Calculated properties

We ran DFT (PBE) on BaPd (P63/mmc) and found that its volume is 31.8 Å^3/atom.
When Sr2MgH6 (P-3m1) (ion: H, by: vacancy, directions: 1) is calculated with r2SCAN (on a learned potential's structures, which DFT didn't relax again where its forces were small, with any size correction from that potential's own relaxations), the E_m(V_H) is 0.07 eV.